Calculated properties

Crystal	System	Functional	Remark	ΔE_des [eV]
otherwise clean InP(110)	reaction Al(CH3)2* → AlCH3* + CH3(g) (desorption of a radical) at a surface P atom, 1.47 nm² cell	r2SCAN+rVV10	not checked against measurements	2.75
otherwise clean (110)-oriented GaAs surface	reaction C2H5* → C2H5(g) (desorption of a radical) at a surface Ga atom, a neighbouring As bears nothing, 1.35 nm² cell	rev-vdW-DF2//r2SCAN+rVV10	not checked against measurements	1.23